DFT results

crystal	space group	case	method	remark	result
Co₃PdNi₂	P4/mmm, tetragonal	(101) facet, 9.8 Å film	DFT-PBEsol	-	calculated band gap 0.00 eV
SrRuO3	C2221	-	DFT-r2SCAN	-	a-axis length 5.589 Å; length of lattice vector b 9.606 Å; cell length c 9.354 Å
Ba₄Li₃AgCu₄As₈	I4̄2m, tetragonal	-	SevenNet-0 (machine-learned potential)	-	bulk elastic modulus 60 GPa
RaSr₂S₃	P3̄m1, trigonal	neutral strontium antisite on the radium site (Sr_Ra), 24-atom cell, from the pure elements	DFT-HSE06	doubtful: it includes the strain energy of another functional's geometry	ΔEf -0.29 eV